First-principles data

Crystal; Symmetry; Case; Method; Result
ordered Cd₀.₂₅Hg₀.₅Zn₀.₂₅S; No. 156; Sb incorporated on the Cd sublattice (Sb(Cd)), sublattice concentration 1/4; r2SCAN; "unit-cell parameter a 4.083 Å; c lattice constant 13.72 Å; mean distance between the dopant and its 4 nearest neighbours 2.673 Å; change in cell volume per atom 2.329 %"
SnHfS₄; No. 12; Sb incorporated on the Sn sublattice (Sb(Sn)), sublattice concentration 1/6; r²SCAN+D3(BJ); "unit-cell parameter a 12.09 Å; unit cell dimension b 3.632 Å; c lattice constant 6.399 Å; mean distance between the dopant and its 6 nearest neighbours 2.571 Å; change in cell volume per atom 0.084 %"
hexagonal cadmium(II) telluride; -; Sn incorporated on the Cd sublattice (Sn(Cd)), sublattice concentration 1/18; r2SCAN; "unit-cell parameter a 4.648 Å; c lattice constant 7.660 Å; mean distance between the dopant and its 4 nearest neighbours 3.064 Å; change in cell volume per atom 1.571 %"
In6Ga2As5Sb3; Cm; -; r2SCAN; "unit-cell parameter a 28.63 Å; unit cell dimension b 4.361 Å; c lattice constant 7.571 Å"